Simulation summary

Co6 Fe1 Mn5 (space group Cmmm, orthorhombic), (010) slab by r2SCAN meta-GGA -> workfunction 4.39 eV
Ga1 Ni8 Rh1 (space group Cmmm, orthorhombic) by DFT (PBEsol) -> magnetic moment per atom 0.47 μ_B/atom